Calculated properties

r²SCAN run on ZrAgZn11 (No. 12) finished: resistivity × MFP, worst axis = 25.7 ×10⁻¹⁶ Ω m²